* tetragonal ordered ZnS0.25Se0.75 (P-4m2, tetragonal): PBEsol unit cell dimension a 3.941 Å, cell parameter along the c axis 11.12 Å, D_calc 5.100 g/cc, average nearest-neighbor distance ⟨dNN⟩ 2.401 Å
* tetragonal Co3NiTe4O4 (I4mm, tetragonal): HSE12s (remark: doubtful: the cell isn't fully relaxed) magnetic moment per atom 0.9 μB/atom
* monoclinic BiSbSeTe2 (P2/m, monoclinic), uniaxial strain ∥ [010]: +1.5%, transverse dimensions constant: r2SCAN+D3(BJ) frequency of the lowest Γ-point optical mode (negative values denote imaginary frequencies) 38.75 cm⁻¹
* orthorhombic WP2, +1% (100) biaxial strain: WC DOS near EF (about ±0.2 eV) 0.179 states/eV per atom
* monoclinic Sr5MgO6 (C2/m, monoclinic): PBEsol frequency of the lowest Γ-point optical mode (negative values denote imaginary frequencies) -71.18 cm⁻¹, mean clamped-ion dielectric constant 3.883, long-wavelength refractive index n∞ averaged over polarisation directions 1.970
* L12 TiIr3 (Pm-3m, cubic), -1% (001) biaxial strain: TPSS calculated VBM–CBM gap 0.0 eV
* cubic ordered TiGa0.5Al0.5 (Fm-3m, cubic), lattice fixed to that of Sc2GaAl: MS-B86bl DOS near EF (about ±0.2 eV) 1.043 states/eV per atom, average electron speed at the Fermi level 2.939 10⁵ m/s, near-EF spin polarization 36.22 %, maximum atom-resolved spin moment 0.688 μ_B
* tetragonal KCoO2 (P4/nmm, tetragonal), +2% (001) biaxial strain: PET-OMat-S (machine-learned potential) (remark: not the ground state; without LO-TO splitting) highest phonon wavenumber at q = 0 (without LO–TO splitting) 752 cm⁻¹
* CdHg4SSe4 (Imm2): PBEsol bulk modulus B0 53 GPa
* monoclinic AlCl2I (C2/m, monoclinic): rVV10 volume 33 Å^3/atom
* triclinic KAgCdSeS (P-1, triclinic): PBEsol+D3(BJ) (remark: doubtful: it relaxed to a cell whose proportions differ from the given one's by over 8%) volume 24 Å^3/atom
* rhombohedral Nb2W3Al (R-3m, rhombohedral): PBEsol frequency of the lowest Γ-point optical mode (negative values denote imaginary frequencies) 103.7 cm⁻¹, phonon contribution to the basal-plane electrical resistivity at 300 K 19.19 micro-ohm cm, ρph(300 K) along c 19.77 micro-ohm cm, λ 0.307, electron mean free path λ (300 K) 7.098 nm
* hexagonal WMoTiC3 (P-6, hexagonal): LDA (remark: doubtful: it includes the strain energy of another functional's geometry) E_form -0.2 eV/atom
* orthorhombic Ba2Ir2CoRhB4 (C222, orthorhombic): MACE-MPA-0 (machine-learned potential) G_Hill 41.27 GPa, VRH-averaged elastic modulus E 106.1 GPa, maximum zone-centre phonon frequency ω_max of the modelled cell 648.8 cm⁻¹, ΔH_mix relative to BaIrRhB2 (I-4m2) and BaIrCoB2 (I-4m2) -0.110 meV/atom, νH 0.285, longitudinal wave velocity of the polycrystalline aggregate 4.124 km/s
* coesite (SiO2), -1.2% (100) biaxial strain: r²SCAN unit cell dimension a 7.169 Å, b lattice parameter 12.25 Å, cell parameter along the c axis 7.049 Å, D_calc 2.955 g/cc, average nearest-neighbor distance ⟨dNN⟩ 1.606 Å, shortest Si–X distance (X in the first shell) 1.591 Å; vs measured: SiO2 (coesite, C2/c): a = 7.143, c = 12.36 Å (296 K, monoclinic setting with gamma = 120 deg, X-ray diffraction, on the paper's own axes); unstrained SiO2 (α tridymite, C2/c): density = 2270 kg/m³
* triclinic HfZrTiTeO5 (P1, triclinic): r²SCAN (remark: doubtful: it includes the strain energy of another functional's geometry) E_form -3.0 eV/atom
* Ta2Nb (P4/nmm): HSE06 E_form 0.0 eV/atom
* trigonal ordered Zn0.5Hg0.5Te (P3m1, trigonal): PBEsol frequency of the lowest Γ-point optical mode (negative values denote imaginary frequencies) 18.45 cm⁻¹
* rhombohedral Pt2NiAl3 (R3m, rhombohedral), +1% (11-20) biaxial strain: HSE06 DOS near EF (about ±0.2 eV) 0.352 states/eV per atom, elastic strain energy 1.039 meV/atom, mean biaxial stress (tension positive) 0.854 GPa
* monoclinic Sn2Ge2S3Te (Pm, monoclinic): rev-vdW-DF2 (remark: doubtful) conduction-band effective mass 0.34 m_0
* tetragonal Mg2SiGeAs4 (I-4, tetragonal): PBEsol E_form -0.3 eV/atom
* orthorhombic La3P2Se (Immm, orthorhombic), lattice fixed to that of La3P2S: PBEsol frequency of the lowest Γ-point optical mode (negative values denote imaginary frequencies) 90.72 cm⁻¹
* rhombohedral ordered Sn0.125Si0.875 (R3, rhombohedral): PBEsol volume 19 Å^3/atom
* tetragonal Co2NbSi2 (I4/mmm, tetragonal), lattice fixed to that of Co2HfSi2: HSE06 calculated VBM–CBM gap 0.0 eV